First-principles data

Crystal, Symmetry, Case, Method, Polycrystalline shear modulus in the Voigt-Reuss-Hill approximation [GPa], Hill-averaged Young's modulus [GPa], C11 [GPa], C12 [GPa], C13 [GPa], C33 [GPa]
Co2WGe3, P-4m2, on the lattice of Co2WSi3, MACE-MPA-0 (machine-learned potential), 59.50, 166.3, 348.2, 230.6, 225.5, 387.5